| formula | symmetry | case | functional | remark | result |
|---|---|---|---|---|---|
| InGaZnO4 (indium gallium zinc oxide) | P2/m | Mn dopant on a Ga site (Mn_Ga), with its cations ordered, net spin 4 μB at charge 0 and 5 μB at charge -1 | HISS + one-dimensional multiphonon theory with HSE06 coupling | such values missed their lab check badly, and real capture can be far faster | σn (direct multiphonon, 300 K, q = 0) 1.4e-16 cm² |
| bare NiSi (010) substrate (Pnma axes, b < a, c) | - | C atom (bonded to 2 O, and to Si of the surface) of intact adsorbed CO2, coverage 0.89 per nm² | r2SCAN ΔSCF on r2SCAN+rVV10 geometries | its lab check passed, but had no case like this; the thin slab distorts; the surface is metastable, as it has a lower form | BE(C 1s) relative to the Fermi edge with single-line experimental calibration 286.58 eV |
| gas-phase electron-impact dissociative ionization WFCl4 + e⁻ → F⁺ + WCl4 + 2e⁻ | - | - | B2GP-PLYP-D3(BJ)//ωB97X-D3(BJ) | not checked against measurements | thermodynamic energy threshold E_thr at 0 K 21.71 eV |
| Ge (Fd-3m) with P on 3.12% of the Ge sites (1.4×10²¹ cm⁻³) | - | periodic array of neutral dopants, at the undoped r2SCAN lattice, no spin-orbit coupling, conduction band edge taken at L | TASK on r2SCAN geometries | not checked against measurements; the sampled k-points may miss some valleys | EF relative to the CB edge (undoped host, equal number of excess electrons, jellium countercharge) 0.553 eV |